Calculated properties

| compound | space group | functional | result |
|---|---|---|---|
| NiSc2NpO8 | C2/m | r²SCAN+U | μ_0M 0.081 T |
| MnPd5Sn | P4/mmm, #123 | r²SCAN | μ_0M 0.44 T; DOS spin polarization at E_F 3 % |
| Y2CuFeO6 | P2_1/c, #14 | r²SCAN+U | μ_0M 0.31 T |
| HgCo(SCN)4 | I-4 | r²SCAN | μ_0M 0.12 T |
| Y7Ni2S2 | Imm2 | r²SCAN | μ_0M 0.065 T; DOS spin polarization at E_F 30 % |
| Na3Ce3PaS8 | R-3m, #166 | r²SCAN+rVV10 | μ_0M 0.12 T |
| Cs2NaGdF6 | Fm-3m | r²SCAN | μ_0M 0.43 T |
| La5Au2Zn | I4/mcm, #140 | r²SCAN | μ_0M 0.038 T; DOS spin polarization at E_F 13 % |